{"formula": "Hf2 Pt1 V3", "sg": "R-3m, #166", "xc": "r2SCAN", "states at the Fermi level [per eV per atom]": 0.81}
{"formula": "K2 Np1 O4 Sr1", "sg": "P2/m, #10", "xc": "r²SCAN+U", "electrons per atom (filled shells, O 2p)": 5.0, "band centre from the valence band top (filled shells, O 2p) [eV]": -2.77}
{"formula": "Al4 La12 Mn3 Se28", "sg": "P1, #1", "xc": "r²SCAN+rVV10", "hole mass (at 12° from [110]) [m_e]": 2.1, "hole mass (at 14° from [1−10]) [m_e]": 3.8, "hole mass (at 15° from the normal to the ab plane) [m_e]": 7.3}
{"formula": "Au4 Ba5 Sr2", "sg": "C2/m, #12", "xc": "r2SCAN", "mean Bader basin volume (Ba) [Å³]": 36.5, "mean Bader basin volume (Sr) [Å³]": 26.2, "mean Bader basin volume (Au) [Å³]": 50.4}